Simulation summary

(101) surface of α-cristobalite SiO2 with 4.9 Q³ silanols per nm², reaction O-SiH2Me* + O → O-SiH2(CH2)* + OH (hydrogen abstraction by a radical; following O-H* + SiH3Me → O-SiH2Me* + H2; the grafted Si is bonded to one O of the surface), simulation box cross-sectional area: 1.63 nm2
functional: HSE06-D3(BJ)//r2SCAN+rVV10
calculated E_LUMO − E_HOMO of the thin slab before the step (surface states counted): 7.32 eV
highest occupied level of the slab relative to the vacuum level before the reaction: -8.61 eV
position of the initial slab's lowest empty electronic state relative to E_vac: -1.29 eV
calculated thin-slab band gap including surface states after the reaction and removal of any gaseous product: 3.85 eV
highest occupied level of the slab relative to the vacuum level after the reaction and removal of any gaseous product: -7.02 eV
lowest unoccupied orbital energy of the slab on the vacuum scale after the step, once any gaseous product has left: -3.16 eV

zinc-blende SiGe, Hg on the Si site, an ordered alloy, charge +1, spin 3/2, about Td symmetry, nucleus: Ge with 3 Si at 2.38 Å and 1 Hg at 2.59 Å, 2.59 Å from the atom with the most spin, mean of 4 alike
functional: r2SCAN on HSE06 geometries
remark: the ground state is unsure; probably depends on the cell's size; sensitive to the k-mesh; the isotropic part lacks core polarization
⁷³Ge Fermi contact hyperfine interaction: -4.43 MHz
⁷³Ge dipolar hyperfine constant T (A∥ = a_iso + 2T): -3.81 MHz